Computed values

| crystal | space group | case | theory | result |
|---|---|---|---|---|
| cubic CTe2 | Pa-3 | - | evGW0@r2SCAN | calculated electronic band gap 2.64 eV |
| Rb2MnF6 | P63mc | spins ferromagnetic | r2SCAN | magnetic moment per atom 0.33 μ_B/atom |